Calculations on GaAsO3 [Cm, No. 8] with r2SCAN yield a heat of formation of -1.59 eV/atom.